Computed values

formula & symmetry & system & experiment & method & valence band maximum below the vacuum level [eV] \\
\hline
orthorhombic zinc monoarsenide(100) & - & 8.6 Å film & - & SCAN & 5.26 \\
MgCdTe2 & I-42d & (110) surface, 4.6 Å film & - & HSE06@PBE & 6.10 \\
β-NaFeO2-type magnesium silicon nitride(010) & - & 16.2 Å film & - & PBE+D3(BJ) & 5.61 \\
ordered Hf$_{0.5}$Ti$_{0.5}$O$_{2}$(100) & I$\bar{4}$m2, no. 119 & 7.8 Å film & - & GGA-PBE & 6.86 \\
1T-PtSe2 & P-3m1 & sheet, 1 layer & - & rev-vdW-DF2 & 5.78 \\
alpha-PbO2-type SnO2 & Pbcn & (100) surface, 7.2 Å film & SnO2 (P42/mnm): ionisation energy 8.6 eV & GGA-PBE & 7.92 \\
Ga4AlAs5 & Cm & (11-20) surface, 4.0 Å film & - & GGA-PBEsol & 5.33 \\
yttrium trifluoride(010) & Pnma, no. 62 & 3.5 Å film & - & GGA-PBE & 9.13 \\